Computed values

Task: estimate the PET-OMAD-S (machine-learned potential) result for trigonal Zn₄SeTe₃ (space group P3m1).
Answer: c44 20.03 GPa, Poisson's ratio ν_H in the Hill approximation 0.295, polycrystalline longitudinal sound velocity 3.825 km s⁻¹, polycrystalline transverse sound velocity 2.063 km s⁻¹ and Debye temperature from elastic constants 229.6 K